DFT results

| compound | space group | system | functional | remark | result |
|---|---|---|---|---|---|
| BiSbTe3 | P2/m | yttrium-for-bismuth substitution, ordered alloy | HSE | - | r_min(Y–Te), charge state q = 0 3.07 angstrom; distance of the Y atom from the lattice site, charge 0 0.15 angstrom |
| amorphous SiO2 with 4.1 OH per nm² | - | etch step (*O)3Si(OH) + HF(g) → (*O)2SiF(OH) + *OH (HF breaking the Si-O back bond, with a neighbouring group of the surface as the proton's relay), at a site where one Si atom starts bonded to O at 1.60, O at 1.63, O at 1.64, O at 1.64 Å, 1.45 nm² cell | HSE06-D3(BJ)//r2SCAN+rVV10 | not checked against measurements; one patch of a glass that a learned potential made; one site of one small amorphous model; the surface is metastable, as it has a lower form | reaction energy with the separated reactants as the zero of energy 0.25 eV; reaction energy ΔE = E(product) − E(separated reactants), most favorable site found -1.56 eV |
| wurtzite GaN | - | rhodium-for-gallium substitution, charge 0, spin 1, about C3v symmetry, nucleus: Ga with 4 N at 1.94 to 1.95 Å, 6.39 Å from the atom with the most spin, mean of 6 alike | HSE | - | nuclear quadrupole coupling constant (NQCC) of gallium-69 3.10 MHz; EFG asymmetry parameter η 0.44; N↑ − N↓ in the atom's Voronoi cell 0.001 electrons; p contribution to the site's PAW-sphere spin magnetisation 0.001 electrons |
| amorphous indium gallium zinc oxide with an atomic ratio of In:Ga:Zn = 5:1:6 | - | In atom (bonded to 5 O; 2.16 Å from the defect) at an O vacancy with one H 2.5 Å away (charge -1; as H on metal; the missing O was bonded to 3 In; the metals nearest to the vacant site are In at 1.9 Å, In at 2.2 Å, In at 2.4 Å, In at 2.5 Å and Ga at 3.6 Å) | HSE06 on r2SCAN geometries | such values missed their lab check, which had only other elements; a learned potential made the glass; it may ionize in a larger cell; metals trap two of the electrons, and in HSE06 such forms are almost never as stable as charge +1; includes a lasting rearrangement of the glass | ¹¹⁵In quadrupole coupling C_Q (eQV_zz/h) -215 MHz |
| 3C-GaP | - | missing gallium atom, overall spin moment 3 μB when the defect charge is 0, 2 μB when it is -1 | r²SCAN | the spin is unsure; such values missed their lab check | reorganization energy in charge state 0, from the optimized geometry of charge state -1 0.18 eV; Huang–Rhys factor for lattice relaxation after the charge-state change -1 → 0, evaluated in charge state 0 11; effective phonon energy at charge 0, 0/-1 configuration coordinate 15 meV; reorganization energy in charge state -1, from the optimized geometry of charge state 0 0.22 eV; Huang–Rhys factor for lattice relaxation after the charge-state change 0 → -1, evaluated in charge state -1 12; effective phonon energy at charge -1, 0/-1 configuration coordinate 18 meV |
| a-GaZnO (Ga:Zn = 5:1) | - | O atom (bonded to 3 Ga and 1 Zn; to 2 Ga and 1 Zn without the defect; 3.37 Å from the defect) at interstitial H (charge +1; as a hydroxyl; nearest metals Ga at 2.3 Å, Ga at 2.8 Å, Ga at 2.9 Å, Zn at 2.9 Å and Ga at 3.1 Å) | r²SCAN | not checked against measurements; a learned potential made the glass; without the cell's charged background, about 0.2 eV higher per unit of positive charge; with the core hole its sign may differ | O 1s binding energy shift in the initial-state approximation, relative to the O mean in the pristine film -0.13 eV; defect-induced initial-state shift in the O 1s binding energy of the same atom 0.19 eV |
| initially clean asymmetric-dimer Ge(100)-p(2×2) with HF added to a coverage of 6.3 × 10¹⁴ cm⁻² | - | recoil ejection of HF from the surface, E_recoil = 1.415 eV applied to HF as a whole along the outward surface normal, no covalent bond to the surface, F outermost, 1.28 nm² surface cell, 0 K, one trajectory | r2SCAN molecular dynamics | may be off, as the trajectory didn't conserve energy well | restoring force on the HF group at t = 14.8 fs 0.54 eV/Å; restoring force on the HF group at t = 29.8 fs 0.38 eV/Å; restoring force on the HF group at t = 47.8 fs 0.36 eV/Å; restoring force on the HF group at t = 65.8 fs 0.28 eV/Å; restoring force on the HF group at t = 86.8 fs 0.17 eV/Å; restoring force on the HF group at t = 110.8 fs 0.16 eV/Å |
| In2O3 in the amorphous phase | - | In atom (neighbours O at 2.10, 2.11, 2.14, 2.16 and 2.25 Å; nearest metal In at 3.23 Å; 2.61 Å from the defect) at interstitial H (charge +1; as a hydroxyl; nearest metals In at 2.6 Å, In at 2.7 Å, In at 2.7 Å, In at 2.9 Å and In at 2.9 Å) | r²SCAN | such values missed their lab check, which had only other elements; a learned potential made the glass | ¹¹⁵In quadrupole coupling C_Q (eQV_zz/h) -202 MHz; EFG asymmetry parameter η 0.80 |
| the gas-phase ligand exchange SiH3I + BH3 → SiH4 + BH2I | - | - | transition-state theory with Eckart tunneling on ωB97M-V//ωB97X-D3(BJ) | not checked against measurements | log10 per-collision reaction probability (HPL, 100 °C) -10.4; log10 per-collision reaction probability (HPL, 200 °C) -9.0; log10 per-collision reaction probability (HPL, 300 °C) -8.1; log10 per-collision reaction probability (HPL, 400 °C) -7.4 |
| S on the Mo site at the tetragonal MoSi2(110)/TiN(001) coincidence interface | - | solute coverage 1 atom per 1.06 nm², 6:12 coincidence cell, 1.7° rotation, TiN strained 2.7% and -3.8% | r²SCAN | this method missed its lab check; an idealized interface, with no sites tried inside the TiN | Rice-Wang strengthening energy per solute atom (positive = strengthening, negative = embrittling), solute remaining on the TiN surface -1.08 eV; change in interfacial work of separation ΔW_sep per area, solute on the TiN side after fracture -0.16 J m⁻² |
| the aqueous oxidation of the Ge-Si bond of Ge(SiH3)(OH)2-SiH3 (a cluster model of SiGe) by H2O2 | - | 1 further explicit water, etchant at 1 mol/L, multistep oxidation | r2SCAN-D4/SMD//B3LYP-D4 | this method missed its lab check; the change with temperature is unreliable; ωB97M-V's barriers for Ge and SiGe are far above those from measured etch rates | common logarithm of the transition-state theory (TST) rate per bond per second in 1 molar etchant at 80 °C -0.4 |
| Ga2O3 in the amorphous phase | - | O atom (neighbours Ga at 1.84 Å (which has 4 O), Ga at 1.85 Å (4 O), Ga at 2.09 Å (4 O); 2.84 Å from the defect) at an O vacancy with one H 2.5 Å away (charge 0; as H on metal; the missing O was bonded to 3 Ga; the metals nearest to the vacant site are Ga at 1.8 Å, Ga at 1.8 Å, Ga at 2.5 Å, Ga at 3.1 Å and Ga at 3.4 Å) | LAK on r2SCAN geometries | not checked against measurements; a learned potential made the glass; this form is never the stable one in HSE06 | ¹⁷O isotropic hyperfine coupling constant -94.0 MHz; smallest-magnitude ¹⁷O A-tensor principal component -84.0 MHz; intermediate-magnitude principal component of the oxygen-17 hyperfine interaction -84.0 MHz; ¹⁷O hyperfine coupling A_zz (largest-magnitude principal value) -115 MHz |
| amorphous indium gallium zinc oxide with an atomic ratio of In:Ga:Zn = 2:1:2 | - | Zn atom (bonded to 4 O; to 5 O without the defect; 3.17 Å from the defect) at an O vacancy (charge +2; the missing O was bonded to 3 In; nearest metals In at 2.3 Å, In at 2.4 Å, In at 2.5 Å, Zn at 3.2 Å and In at 3.4 Å) | r²SCAN | not checked against measurements; a learned potential made the glass; includes a lasting rearrangement of the glass; without the cell's charged background, about 0.2 eV higher per unit of positive charge; with the core hole its sign may differ | Zn 1s binding energy shift in the initial-state approximation, relative to the Zn mean in the pristine film 0.03 eV; defect-induced initial-state shift in the Zn 1s binding energy of the same atom 0.29 eV |
| OC(O)CHC(O)O* + O* → OC(O)CC(O)O* + OH* on Pt(111) | - | - | harmonic transition-state theory on rev-vdW-DF2 | this method missed its lab check on barriers | log10 of the forward rate constant in s⁻¹ at 200 °C, per site at unit coverages -1.4; log10 of the forward rate constant in s⁻¹ at 300 °C, per site at unit coverages 1.1; log10 of the forward rate constant in s⁻¹ at 400 °C, per site at unit coverages 3.0; base-10 logarithm of the per-site reverse rate constant in s⁻¹ at 300 °C and unit coverages 1.4 |
| Si(100)-(2×1), with one F on each dimer atom | - | etch step (*Si)2(*SiF)SiF + CF3(g) → (*Si)(*SiF)SiF(CF3) + *Si• (CF3• breaking the Si-Si back bond), 1.18 nm² cell | r2SCAN+rVV10 | - | dipole change Δμ per cell along the outward surface normal (TS minus starting surface) 0.04 e Å; Hirshfeld (stockholder) charge of the reacting carbon atom in the activated complex 0.24 e; change in the slab's outward dipole per simulation cell from the unreacted surface to the products before desorption -0.09 e Å |
| substitutional fluorine impurity (F_O) in amorphous In-Ga-Zn-O of composition In:Ga:Zn = 3:1:2 | - | at an O site originally bonded to Zn at 1.94 Å, Ga at 1.95 Å, Zn at 2.06 Å, In at 2.24 Å, Fermi level at the conduction band minimum, against ½F2 and ½O2 | DD-PBE0 | a learned potential made the glass; not checked against measurements; one site in one model; may include the glass's own relaxation; includes a lasting rearrangement of the glass | defect formation energy E^f[X^q] for q = +1 -1.09 eV |
| an O vacancy near the interface of SiO2 on the polar faces of Al0.25Ga0.75N | - | 1.4 Å into the amorphous SiO2 from interface 1, the metal face, (0001), of Al0.25Ga0.75N against SiO2, at a site bonded to 1 Ga + 2 Si | TASK | one site in one model; includes a wider rearrangement of the stack; the carrier is trapped on other atoms nearby; not converged with the cell's size; the same calculation in HSE06 missed its lab check | effective correlation energy U_eff at charge state +1 0.34 eV; effective correlation energy U_eff at charge state 0 0.61 eV |
| 4H-SiC | - | silicon self-interstitial, 4H polytype, charge +1, spin 1/2, about C1 symmetry, nucleus: C with 5 Si at 1.86 to 2.04 Å, 2.0 Å from the atom with the most spin | r2SCAN on HSE06 geometries | this charge is never the stable one; probably depends on the cell's size; sensitive to the k-mesh; rough, as it's sensitive to the k-mesh; in a test radical the isotropic part was over 25% off the all-electron value | ¹³C isotropic hyperfine parameter a_iso 72.4 MHz; b(¹³C) (where A∥ = a + 2b) -1.08 MHz |
| bare rutile-phase TiO2 (110) substrate | - | Cl atom (in Cl3Si; bonded to Si, and to Ti of the surface; Cl-Si 2.18 Å, Cl-surface Ti 2.66 Å) of the adsorbed product of the step Si2Cl6 → SiCl3* + SiCl3* (SiCl3 = trichlorosilyl), surface concentration Γ = 0.87 nm⁻² | HSE06 ΔSCF on r2SCAN+rVV10 geometries | not checked against measurements; the product may have lower forms | Cl 2p3/2 core-level shift (CLS) from the line of Cl bound to Si in gas-phase Si2Cl6 -1.71 eV |
| WC | P-6m2 | free-standing 1.28 nm thick (0001) film, 9 atomic layers, both faces W-terminated, with 6.8 H atoms/nm² adsorbed in an ordered layer on the top face, 300 K, current along [1-100] | PBEsol on rescaled r2SCAN geometries | not checked against measurements | ballistic conductance per unit width at E − E_F = -0.2 eV 6.96 G₀/nm; ballistic conductance per unit width at E − E_F = -0.1 eV 7.13 G₀/nm; ballistic conductance per unit width at E − E_F = +0.1 eV 7.20 G₀/nm; ballistic conductance per unit width at E − E_F = +0.2 eV 7.32 G₀/nm |
| SiO2/Si(001) interface with a nearby oxygen vacancy | - | 5.9 Å into the amorphous SiO2 from interface 1, total charge 0, reaction: Si-Si + a free H atom → Si• + H-Si, or a bridge of H | HISS | one path at one site in one model; an end point may not be fully relaxed; may include a change elsewhere in the stack; the path dips below its start; not checked against measurements | energy difference between final and initial states, E_f − E_i -0.82 eV |
| beta-Si3N4 | - | carbon–titanium complex (C_Si–Ti_Si), charge +1, spin 1/2, about C1 symmetry, nucleus: N with 3 Si at 1.73 Å, 2.8 Å from the atom with the most spin | HSE | - | p contribution to the site's PAW-sphere spin magnetisation 0.013 electrons |
| amorphous indium gallium zinc oxide with an atomic ratio of In:Ga:Zn = 1:2:1 | - | O atom (bonded to 1 In, 1 Ga and 2 Zn; 3.95 Å from the defect) at an O vacancy (charge +2; the missing O was bonded to 2 Ga and 2 Zn; nearest metals Ga at 2.1 Å, Zn at 2.2 Å, Zn at 2.5 Å, Ga at 2.6 Å and Ga at 3.4 Å) | r²SCAN | not checked against measurements; a learned potential made the glass; without the cell's charged background, about 0.2 eV higher per unit of positive charge; with the core hole its sign may differ | O 1s binding energy shift in the initial-state approximation, relative to the O mean in the pristine film -0.20 eV; defect-induced initial-state shift in the O 1s binding energy of the same atom 0.27 eV |
| rutile SnO2 | P42/mnm | molybdenum-for-tin substitution, charge 0, spin 1, about C2h symmetry, nucleus: Sn with 6 O at 2.06 to 2.08 Å, 3.2 Å from the atom with the most spin, mean of 2 alike | DD-PBE0 on HSE06 geometries | - | N↑ − N↓ in the atom's Voronoi cell 0.014 electrons |